Computed values

- amorphous form of InGaZnO₄, O atom (bonded to 1 In, 1 Ga and 2 Zn; 3.38 Å from the defect) at an O vacancy holding one H (charge -1; as H on metal; the missing O was bonded to 1 In, 1 Ga and 1 Zn; nearest metals In at 1.9 Å, Ga at 2.1 Å, Zn at 2.1 Å, Ga at 2.8 Å and Ga at 3.2 Å): HSE06 on r²SCAN geometries (remark: such values missed their lab check; a learned potential made the glass; it may ionize in a larger cell; metals trap two of the electrons, and in HSE06 such forms are almost never as stable as charge +1) ¹⁷O quadrupole coupling constant (C_Q) -2.24 MHz
- a-In–Ga–Zn–O with cation ratio In:Ga:Zn = 1:1:4, O atom (bonded to 2 In and 1 Ga; 3.30 Å from the defect) at an O vacancy (charge 0; the missing O was bonded to 1 In, 1 Ga and 1 Zn; nearest metals In at 1.9 Å, Zn at 2.0 Å, Ga at 2.0 Å, Zn at 3.2 Å and Zn at 3.3 Å): r²SCAN (remark: such values missed their lab check; a learned potential made the glass; it may ionize in a larger cell) ¹⁷O quadrupole coupling constant (C_Q) 3.94 MHz, EFG asymmetry parameter η 0.36
- amorphous In-Ga-Zn oxide (In:Ga:Zn = 3:1:1), O atom (bonded to 1 In, 1 Ga and 2 Zn; 3.28 Å from the defect) at an O vacancy (charge 0; the missing O was bonded to 3 In; nearest metals In at 1.7 Å, In at 2.0 Å, In at 2.6 Å, Zn at 3.3 Å and In at 3.6 Å): HSE06 on r²SCAN geometries (remark: such values missed their lab check; a learned potential made the glass) ¹⁷O quadrupole coupling constant (C_Q) -3.05 MHz
- In-Zn-O in the amorphous phase (In:Zn at. ratio 5:1), O atom (bonded to 3 In; 2.73 Å from the defect) at an O vacancy holding one H (charge +1; as H on metal; the missing O was bonded to 3 In; nearest metals In at 2.1 Å, In at 2.3 Å, In at 2.5 Å, In at 3.1 Å and In at 3.2 Å): r²SCAN (remark: such values missed their lab check; a learned potential made the glass) ¹⁷O quadrupole coupling constant (C_Q) 4.00 MHz, EFG asymmetry parameter η 0.33
- a-In–Ga–Zn–O with cation ratio In:Ga:Zn = 1:3:2, O atom (bonded to 1 In, 2 Ga and 1 Zn; to 1 In, 1 Ga and 1 Zn without the defect; 3.87 Å from the defect) at interstitial H (charge -1; as a hydroxyl; nearest metals Ga at 2.3 Å, Zn at 2.6 Å, Ga at 2.7 Å, Zn at 2.9 Å and Zn at 3.3 Å): HSE06 on r²SCAN geometries (remark: such values missed their lab check; a learned potential made the glass; metals trap two of the electrons, and in HSE06 such forms are almost never as stable as charge +1) ¹⁷O quadrupole coupling constant (C_Q) 2.78 MHz
- amorphous In-Ga-Zn oxide (In:Ga:Zn = 2:1:1), O atom (bonded to 3 In and 1 Ga; 2.74 Å from the defect) at an O vacancy holding two H (charge 0; as two H on metals; the missing O was bonded to 3 In and 1 Zn; nearest metals In at 2.0 Å, In at 2.2 Å, In at 2.3 Å, Zn at 3.1 Å and Ga at 3.6 Å): LAK on r²SCAN geometries (remark: such values missed their lab check; a learned potential made the glass) ¹⁷O quadrupole coupling constant (C_Q) 2.39 MHz
- amorphous form of In₂O₃, O atom (bonded to 3 In; 2.59 Å from the defect) at interstitial H (charge -1; as a hydroxyl; nearest metals In at 2.6 Å, In at 2.7 Å, In at 2.7 Å, In at 2.8 Å and In at 2.9 Å): r²SCAN (remark: such values missed their lab check; a learned potential made the glass; it may ionize in a larger cell; metals trap two of the electrons, and in HSE06 such forms are almost never as stable as charge +1) ¹⁷O quadrupole coupling constant (C_Q) 4.83 MHz, EFG asymmetry parameter η 0.25
- amorphous In-Ga-Zn oxide (In:Ga:Zn = 1:3:6), O atom (bonded to 1 In and 3 Zn; 3.36 Å from the defect) at an O vacancy holding one H (charge +1; as H on metal; the missing O was bonded to 2 In, 1 Ga and 1 Zn; nearest metals In at 1.8 Å, Zn at 2.2 Å, Ga at 2.2 Å, In at 2.5 Å and Zn at 3.4 Å): HSE06 on r²SCAN geometries (remark: such values missed their lab check; a learned potential made the glass; includes a lasting rearrangement of the glass) ¹⁷O quadrupole coupling constant (C_Q) -1.98 MHz
- amorphous In-Ga oxide (In:Ga = 2:1), O atom (bonded to 2 In and 1 Ga at 1.84 to 2.15 Å), defect-free, quenched sample 1: r²SCAN with semicore states (remark: such values missed their lab check; a learned potential made the glass) ¹⁷O quadrupole coupling constant (C_Q) 3.50 MHz
- a-In–Ga–Zn–O with cation ratio In:Ga:Zn = 4:2:3, O atom (bonded to 2 In and 2 Zn; 2.77 Å from the defect) at an O vacancy (charge 0; the missing O was bonded to 2 In and 1 Ga; nearest metals Ga at 1.4 Å, In at 1.8 Å, In at 2.3 Å, Zn at 2.7 Å and Zn at 3.4 Å): r²SCAN (remark: such values missed their lab check; a learned potential made the glass) ¹⁷O quadrupole coupling constant (C_Q) 2.25 MHz, EFG asymmetry parameter η 0.82
- a-In–Ga–Zn–O with cation ratio In:Ga:Zn = 1:1:2, O atom (bonded to 4 Zn; 3.18 Å from the defect) at an O vacancy (charge 0; the missing O was bonded to 2 Ga and 1 Zn; nearest metals Ga at 1.6 Å, Ga at 1.6 Å, Zn at 2.4 Å, Zn at 3.2 Å and Zn at 3.6 Å): r²SCAN (remark: such values missed their lab check; a learned potential made the glass) ¹⁷O quadrupole coupling constant (C_Q) -2.64 MHz, EFG asymmetry parameter η 0.63